TM gives Ta8VCr3Fe4 [P4/mmm] (remark: doubtful: it includes the strain energy of another functional's geometry) a ΔE_mix vs. Pm-3m Ta2CrFe and Pm-3m Ta2VFe of 5.624 meV atom⁻¹. WC gives Cu2CdGeS3Te [Cm] (remark: doubtful: it includes the strain energy of another functional's geometry) a heat of formation of -0.3 eV per atom.